Computed values

Q: What does HSE06+D3 give for Ag2CuPSe4 [I-4]?
A: The calculated minimum direct band gap is 1.51 eV, the calculated fundamental gap including spin–orbit effects is 1.44 eV, the density ρ is 5.80 g/cc and the energy relative to the most stable decomposition products is 20 meV atom⁻¹.

Task: estimate the HSE06 result for CsLaMgTe2S [Cmc21].
Answer: calculated minimum direct band gap 2.93 eV, density ρ 4.14 g/cc and energy relative to the most stable decomposition products 48 meV atom⁻¹

Task: estimate the HSE06 result for TlIn2Ga2O6(AsO4) [R-3].
Answer: calculated minimum direct band gap 2.61 eV and calculated fundamental gap including spin–orbit effects 2.52 eV

Q: What does r2SCAN+rVV10 give for Ba2CdTe3 [Pnma]?
A: The calculated minimum direct band gap is 1.79 eV.